At the hybrid DFT (HSE06) level, Zr on Hf's site next to interstitial H in monoclinic HfO2 (space group P21/c) (charge 0, spin 1/2, about C1 symmetry, nucleus: Hf with 7 O at 2.05 to 2.25 Å, 3.34 Å from the atom with the most spin) (remark: hardly checked against measurements for such a metal; this charge is never the stable one; the isotropic part lacks core polarization) shows a ¹⁷⁷Hf HFC principal value Aii (lowest in magnitude) of 13.2 MHz, an intermediate-magnitude principal value of the ¹⁷⁷Hf hyperfine tensor of 14.7 MHz and a ¹⁷⁷Hf principal hyperfine coupling constant (largest in magnitude) of 14.9 MHz.
According to hybrid DFT (HSE06), F on O's site next to N on O's site in HfZrO4 (space group Pc) (polar orthorhombic phase, Hf and Zr in alternate (001) planes, charge -1, spin 1/2, on the O site with 1 Hf and 2 Zr at a mean 2.11 Å and the O site with 2 Hf and 2 Zr at a mean 2.19 Å, about C1 symmetry, nucleus: Hf with 7 O at 2.05 to 2.26 Å, 3.24 Å from the atom with the most spin) (remark: hardly checked against measurements for such a metal; the isotropic part lacks core polarization) has a ¹⁷⁷Hf HFC principal value Aii (lowest in magnitude) of -2.61 MHz, an intermediate-magnitude principal value of the ¹⁷⁷Hf hyperfine tensor of -9.78 MHz and a ¹⁷⁷Hf principal hyperfine coupling constant (largest in magnitude) of -11.8 MHz.